DFT results

AlB$_2$N$_3$ [I$\bar{4}$m2], +1.6% biaxial strain in the (001) plane / PBE+D3(BJ) / hole mass (harmonic mean over directions) 0.829 m_e
CaMg$_2$As$_2$ [P$\bar{3}$m1], on the lattice of CaMg2Sb2 / DFT (PBEsol) / hole mass (harmonic mean over directions) 0.177 m_e
CdAuSn [P6$_3$/mmc] / DFT (PBEsol) (remark: without LO-TO splitting) / top optical phonon 149 cm⁻¹
IrO2 [P42/mnm], -2.25% biaxial strain in the (100) plane, other dimensions held / DFT (PBEsol) / resistivity at 300 K 7 μΩ cm [measured: unstrained IrO2 (rutile, P42/mnm): resistivity = 49 μΩ cm (300 K)]